a-In-Ga-O (cation ratio In:Ga = 3:1), O atom (bonded to 3 In; 3.37 Å from the defect) at interstitial H (charge -1; as a hydroxyl; nearest metals Ga at 2.3 Å, In at 2.6 Å, In at 2.8 Å, Ga at 3.0 Å and In at 3.3 Å) by DFT (r2SCAN) (remark: such values missed their lab check; a learned potential made the glass; the structure isn't a minimum in HSE06; it may ionize in a larger cell; metals trap two of the electrons, and in HSE06 such forms are almost never as stable as charge +1; includes a lasting rearrangement of the glass) => quadrupole coupling C_Q of ¹⁷O 4.18 MHz, field-gradient asymmetry η 0.36
homogeneous gas reaction in which Si(CH$_2$CH$_3$)(CH$_3$)$_3$ and Zn(C$_2$H$_5$)$_2$ swap ligands to yield Si(CH$_2$CH$_3$)$_2$(CH$_3$)$_2$ and Zn(C$_2$H$_5$)(CH$_3$) by ωB97M-V//ωB97X-D3(BJ) (remark: not checked against measurements) => reaction enthalpy at 298 K -10.9 kJ/mol, Gibbs energy of reaction at 100 °C and 1 bar -10.4 kJ/mol, Gibbs energy of reaction at 200 °C and 1 bar -10.2 kJ/mol, Gibbs energy of reaction at 300 °C and 1 bar -10.0 kJ/mol, Gibbs energy of reaction at 400 °C and 1 bar -9.7 kJ/mol
the reaction Al(N(CH3)2)2F* → Al(N(CH3)2)2* + F* on Al-terminated Ni2Al3(10-11) by rev-vdW-DF2 => Al-F distance in the transition state (breaking bond) 3.33 Å, magnitude of the transition state's imaginary frequency (rigid slab) 82 cm-1, zero-point correction to the forward barrier -0.02 eV
B3-type ZnO:In with cation-site occupancies of 8.33% In and 4.17% compensating vacancies, stress-free, one quasi-random Zn42In4O48 cell by HSE06 on r²SCAN+rVV10 geometries (remark: not checked against measurements) => energy relative to the wurtzite phase 24.1 meV per formula unit
a-In-Zn-O (cation ratio In:Zn = 2:1), O atom (neighbours Zn at 2.12 Å (which has 4 O), In at 2.12 Å (6 O), In at 2.19 Å (6 O), In at 2.30 Å (6 O)), defect-free, quenched sample 6, 1 eV broadening, energy scale calibrated to ZnO's measured peak by LAK with a full core hole on r²SCAN geometries (remark: such values missed their lab check; a learned potential made the glass) => onset of the O K-edge absorption (where the cross-section reaches 0.25 Mb) 531.64 eV, centroid of the O K-edge absorption (over 528 to 548 eV) 538.15 eV, peak energy of the O K-edge absorption (1st of 3 peaks) 533.3 eV, peak energy of the O K-edge absorption (2nd of 3 peaks) 537.4 eV, peak energy of the O K-edge absorption (3rd of 3 peaks) 540.4 eV
isolated Co adatom at the B-type step (triangular microfacet) on Zr(0001) by transition-state theory on r²SCAN+rVV10 with PBEsol's prefactor (remark: this method missed its lab check on barriers; functionals disagree on its spin; the slab's magnetism may be an artefact) => rate per path of descending the step by a hop (25 °C) 1.7e-08 s⁻¹, rate per path of descending the step by a hop (100 °C) 0.00020 s⁻¹, rate per path of descending the step by a hop (250 °C) 8.7 s⁻¹, rate per path of descending the step by a hop (400 °C) 3300 s⁻¹
ordered Ga$_{0.25}$Al$_{0.75}$P (#215), Co at the Al position (Co$_\text{Al}$), an ordered alloy by DFT (r2SCAN) (remark: this charge state isn't settled) => Bader charge of the Co atom (defect charge 0) 0.54 e
the aqueous cleavage of the Si-H bond of Si(OSiH3)2(SiH3)-H (a cluster model of silicon's native oxide) by HF2⁻ with NH4⁺, 3 further explicit waters, etchant at 1 mol/L, its parts already together, associative path by B3LYP-D4/C-PCM (remark: this method missed its lab check) => Gibbs energy rise at 25 °C (between the two points that set ωB97M-V's barrier) 80.5 kJ/mol
reaction Rh(acac)(cod)* → Rh(CH3C(O)CHC(CH2)O)(cod)* + H* on Rh(111) precovered with 23.5 B per nm², 1.57 nm² cell, acac: acetylacetonate, cod: 1,5-cyclooctadiene by r²SCAN+rVV10//rev-vdW-DF2 (remark: the same calculation in rev-vdW-DF2 missed its lab check on clean surfaces' barriers; the surface itself rearranges; an adsorbed state may be short-lived; the layer has a lower arrangement that the search missed; the search may have missed a lower arrangement of the layer; the slab's lower magnetic state isn't used) => activation barrier from the adsorbed reactant 1.28 eV
the gas-phase dissociation AlH2(SMe)⁺ → AlH2 + SMe⁺ (rearranged) by ωB97M-V//ωB97X-D3(BJ) (remark: not checked against measurements) => dissociation energy at 0 K 2.80 eV
F⁻ attack on a Ge(OH)$_3$-OGe(OH)$_3$ cluster representing GeO$_2$ with Ge–O bond rupture in aqueous medium, 4 further explicit waters, etchant at 1 mol/L, an alternative to the lowest path found, associative path by ωB97M-V/C-PCM//B3LYP-D4 (remark: this method missed its lab check) => Gibbs energy barrier at 25 °C (largest rise from the reactants or any minimum reached first) 69.0 kJ/mol
reaction SiCl$_4$* → SiCl$_3$* + Cl* on Ni-terminated δ-Ni$_2$Si(100) (axes b < a < c) precovered with 3.8 SiCl per nm², 1.05 nm² cell by RPBE//rev-vdW-DF2 (remark: any barrier to entering the layer is left out; the saddle is mainly another motion than the bond's breaking) => energy of the transition state relative to the gas-phase reactant 1.03 eV
an N vacancy with added F near the interface of Si3N4 on the polar faces of Al0.25Ga0.75N, 3.9 Å into the Al0.25Ga0.75N from interface 1, the metal face, (0001), of Al0.25Ga0.75N against Si3N4 by DFT (r2SCAN) (remark: one site in one model; not checked against measurements) => binding energy (positive if bound) relative to interstitial F 6.0 Å into the Al0.25Ga0.75N (Fermi level at the VBM of Al0.25Ga0.75N) 6.22 eV, binding energy (positive if bound) relative to interstitial F 6.0 Å into the Al0.25Ga0.75N (Fermi level at mid-gap of Al0.25Ga0.75N) 3.47 eV, binding energy (positive if bound) relative to interstitial F 6.0 Å into the Al0.25Ga0.75N (Fermi level at the CBM of Al0.25Ga0.75N) 1.47 eV
aqueous equilibrium [CeF(H2O)7]³⁺ + F⁻ ⇌ [CeF2(H2O)7]²⁺ by LC-ωPBE-D3(BJ)/SMD//B3LYP-D4 with no outer waters (remark: the same calculation in ωB97M-V/SMD missed its lab check; the method's mean absolute error on like measurements is 10.4 log units) => log10 of the binding constant at 25 °C 21.8
SiO$_2$/Si(001), Si atom (bonded to 3 O at 1.60 to 1.62 Å and 1 Br at 2.20 Å; bonded to the added Br; 3.2 Å into the amorphous SiO2 from the interface) at a Si dangling bond (backed by three O) with added Br (charge 0; 2.9 Å into the amorphous SiO2 from the interface) in a stack by HSE06 ΔSCF (remark: atoms' shifts narrowly missed their lab check; one small model of the interface; the frozen core made Si's shifts 12% too large in test molecules; includes this model's interface dipole) => core-level Si 2p binding-energy shift (relative to the mean line inside the Si without the defect) 4.07 eV
bare Cu(110) surface, reaction NH3 → NH2* + H* (dissociative adsorption), 1.08 nm² cell by r²SCAN+rVV10 (remark: not checked against measurements) => adsorption energy before reaction (negative if bound) -1.02 eV, reaction energy (from the separated reactants to the product) -0.75 eV, reaction energy (from the separated reactants to the product, at the best site found) -0.98 eV
ZrSiO4 (I41/amd), Ni on Si's site by DD-RSH-CAM => distance from the Ni atom to its nearest neighbour, O (charge +1) 1.72 Å, displacement of the Ni atom from the lattice site (charge +1) 0.26 Å, distance from the Ni atom to its nearest neighbour, O (charge 0) 1.75 Å, displacement of the Ni atom from the lattice site (charge 0) 0.19 Å, distance from the Ni atom to its nearest neighbour, O (charge -1) 1.79 Å, displacement of the Ni atom from the lattice site (charge -1) 0.00 Å
(2×1) Si(100) with one hydrogen atom chemisorbed on each atom of the surface dimers, etch step (*Si)2(*SiH)Si(NH2) + HCl(g) → (*Si)2SiCl(NH2) + *SiH2 (HCl breaking the Si-Si dimer bond), 1.18 nm² cell by RPBE//r²SCAN+rVV10 (remark: r2SCAN+rVV10 missed its lab check on barriers; a higher saddle may lie on the way) => transition-state energy (relative to the separated reactants) 1.24 eV, reverse barrier 1.48 eV
SiHCl$_3$(ads) → SiCl$_3$(ads) + H(ads) on C54 TiSi$_2$(111) (Si termination, N(CH$_3$)$_2$ precoverage 3.7 nm⁻²), 1.36 nm² cell by harmonic transition-state theory on optB88-vdW//rev-vdW-DF2 (remark: the same calculation in rev-vdW-DF2 missed its lab check on clean surfaces' barriers; the barrier may be too high, as the path starts above the reactants' lowest state; the layer rearranges into a higher form than its reference, and a lower one may exist; DFT didn't follow the whole path; may be too fast, as any rise to the separated fragments isn't counted) => log10 of the forward rate constant in s⁻¹ (200 °C) 1.1, log10 of the forward rate constant in s⁻¹ (300 °C) 2.9, log10 of the forward rate constant in s⁻¹ (400 °C) 4.2, log10 of the reaction probability per collision from the gas (300 °C, if the layer doesn't block it) -8.7
elementary step Hf(NH$_2$)F* + H* → Hf(NH$_2$)* + HF* on Hf/N-terminated HfN(100) by rev-vdW-DF2 (remark: this method missed its lab check; freeing the products takes more than this barrier; the path's real top is probably higher; only an estimate, as no saddle converged; a reactant or product has no intact minimum) => activation barrier from the separately adsorbed reactants 3.05 eV
hydroxylated monoclinic HfO$_2$ ($\bar{1}$11) facet with 2.3 terminal OH and 2.3 μ-OH groups per nm², surface O atom (bonded to 3 Hf, and to Al of the adsorbate; 1.4 Å below the adsorbate-free surface's top heavy atom) beside intact adsorbed AlHMe2, coverage 0.76 per nm² by r²SCAN ΔSCF on r²SCAN+rVV10 geometries (remark: its lab check passed, but had no case like this; a bond of the surface opens) => core-level O 1s binding energy (from the vacuum level of the adsorbate-free surface, calibrated to one measured line) 535.15 eV, core-level O 1s binding-energy shift (relative to the substrate's own line) -0.05 eV, initial-state part of the O 1s shift (relative to the substrate's own line) -0.26 eV, final-state (screening) part of the O 1s shift (relative to the substrate's own line) 0.21 eV
alpha-aluminum oxide (#167), Au at the Al position (Au$_\text{Al}$), charge 0, spin 1, about C3 symmetry by DD-PBE0 on HSE06 geometries => net spin on all the Al atoms -0.01 electrons, net spin on all the Au atoms 0.99 electrons, net spin on all the O atoms 1.01 electrons
scission by aqueous HF$_2$⁻ of the Hf–N bond in a Hf(OH)$_3$-NHHf(OH)$_3$ cluster modeling the oxidized surface of hafnium nitride, 3 further explicit waters, etchant at 1 mol/L, a path on which the metal first binds the new group by PBE0-D3(BJ)/SMD//B3LYP-D4 (remark: this method missed its lab check; no saddle was found, so a constrained structure stands in for it; includes the metal's uptake of water; the metal may hold too few waters; forms with a further bridge, which can be much lower, were left out) => Gibbs energy of the third transition state relative to the separated reactants (Hf-N breaks, 25 °C) -150.0 kJ/mol
gallium dangling bond back-bonded to three arsenic atoms near the interface of HfO$_2$ with the (110) surface of GaAs, 1.0 Å into the GaAs from interface 1, the upper (110) face of GaAs against HfO2, total charge +1, reaction: Ga-H + H on an anion → bare Ga + H2 by HISS (remark: one path at one site in one model; not checked against measurements) => reverse barrier 0.42 eV